* BiSb3Se2Te4 [Pm, monoclinic]: rev-vdW-DF2 energy of mixing from Sb2SeTe2 and Bi2SeTe2 in the R-3m structure 1.827 meV/atom
* Zn2MgS3 [P31m, trigonal], point defect Br_S (next to 4 Zn), 1 out of 18: GGA-PBEsol substitution energy 1.9 eV
* AlIn4N5 [Cm, monoclinic], neutral point defect Al_i, 30 atoms per supercell: HSE06 hybrid DFT theoretical widest gap near the Fermi level 0.750 eV, theoretical gap between filled and empty levels 0.000 eV
* Al6Fe [Cmcm, orthorhombic], point defect As_Fe, 1 out of 4: GGA-PBEsol density of states within about 0.4 eV of the Fermi level 0.416 states/eV per atom
* BiMnS2Cl [Pnma, orthorhombic]: r²SCAN+rVV10 (remark: not the ground state) net moment 1.0 μB per atom
* ZrFeSb [P63mc], (10-10) surface, 11.2 Å film: HSE06 hybrid DFT work function 4.1 eV
* GaAl2N2As [P3m1], Hg substituting for Al (site 3 of 4), 1 in 16: HSE06 hybrid DFT density of states within about 0.4 eV of the Fermi level 0.053 states/eV per atom
* AgBSe2 [P-1, triclinic], isolated sheet, 2-layer-thick film: HSE06+D3 cleavage energy 0.2 J/m²
* BaCaRuAlO6 [F-43m]: r2SCAN meta-GGA (remark: not the ground state) theoretical band gap 0.6 eV
* CuAgBaSeS [C2/m, monoclinic]: GGA-PBEsol (remark: doubtful: the cell and its end members may not have kept one structure) energy of mixing from BaAgCuSe2 and BaAgCuS2 in the Cmme structure 8.434 meV/atom
* CdZn4S4Se [I-4, tetragonal]: r2SCAN meta-GGA energy of formation -0.9 eV per atom
* ZnTi4GeC2 [P-6m2, hexagonal], (11-20) slab, slab thickness = 4.6 Å: r2SCAN meta-GGA theoretical band gap 0.0 eV
* CdMgSeTe [R3m, rhombohedral], point defect Zn_Cd, with 6.25% zinc: HSE06 hybrid DFT lattice constant a 4.426 Å, lattice constant c 21.71 Å, mean distance from the doped site to its 4 nearest neighbours 2.604 Å, change in volume per atom -0.649 %
* W2Si [Fddd, orthorhombic]: vdW-DF3-opt2 density of states within about 0.4 eV of the Fermi level 0.505 states/eV per atom
* Ag3MgCa4 [P4/mmm, tetragonal], neutral point defect Ag_Mg, relative to the pure elements, supercell of 32 atoms: HSE06 hybrid DFT (remark: doubtful: it includes the strain energy of another functional's geometry) defect formation energy -0.7 eV
* half-Heusler PtYbSb, (110) slab, slab thickness = 11.5 Å: HSE06 hybrid DFT theoretical band gap 0.0 eV
* Al3Pt2 [P-3m1, trigonal], point defect Mg_Pt, 1 out of 18: PET-MAD-S 1.6 (machine-learned potential) substitution energy 3.2 eV
* Cu3Mg2P [P63/mmc, hexagonal], (10-10) slab, slab thickness = 12.9 Å: HISS work function 3.7 eV
* V4C3Si [P63/mmc, hexagonal]: r2SCAN meta-GGA energy of formation -0.6 eV per atom
* Al3PdZr2 [P63/mmc, hexagonal], (10-10) slab, slab thickness = 4.6 Å: HSEsol+SOC theoretical band gap 0.0 eV
* NiScF5 [C2/c, monoclinic], neutral point defect He_i, 28 atoms per supercell: TASK (remark: not the ground state) net spin moment of the cell 8 μB, largest spin moment on one atom 1.800 μB
* Cr3Si-type triniobium aluminide, point defect Au_Nb, 1 out of 24: BLYP density of states within about 0.4 eV of the Fermi level 1.062 states/eV per atom
* HfSnS2Se2 [P3m1], Cl substituting for Se (site 2 of 4), 1 in 16: r²SCAN+D3(BJ) theoretical gap between filled and empty levels 0.000 eV
* niobium hemicarbide [P-3m1, trigonal], point defect Sb_Nb, 1 out of 18: HISS density of states within about 0.4 eV of the Fermi level 0.239 states/eV per atom
* AuNiCa2N [P4/mmm, tetragonal], neutral point defect Va_Ca, relative to the pure elements, supercell of 30 atoms: PET-OMat-S (machine-learned potential) defect formation energy 2.6 eV
* Cs5F4Cl [C2/m, monoclinic], neutral point defect Va_F (site 1 of 2), 30 atoms per supercell: r²SCAN0 theoretical widest gap near the Fermi level 5.406 eV, theoretical gap between filled and empty levels 1.602 eV, net spin moment of the cell 1 μB, largest spin moment on one atom 0.020 μB
* PtHf6Te2 [P31m, trigonal], neutral point defect Te_Hf (11-fold site), 27 atoms per supercell: SCAN density of states within about 0.4 eV of the Fermi level 0.598 states/eV per atom
* CuSn2GaO4 [C2/m]: HSE06 hybrid DFT theoretical widest gap near the Fermi level 1.584 eV, theoretical gap between filled and empty levels 1.584 eV
* Sc4InSnC2 [P-6m2], (11-20) surface, 6.6 Å film: HSE06 hybrid DFT theoretical band gap 0.0 eV
* SnAuPd3 [C2/c, monoclinic], (001) slab, slab thickness = 6.9 Å: HSE06 hybrid DFT work function 4.8 eV
* Cs5H4Br [C2/m], (010) surface, 9.1 Å film: r2SCAN meta-GGA ionization potential 3.3 eV
* AgAu5 [P-6m2, hexagonal], point defect Pt_Ag, 1 out of 4: r2SCAN meta-GGA (remark: doubtful) density of states within about 0.4 eV of the Fermi level 0.325 states/eV per atom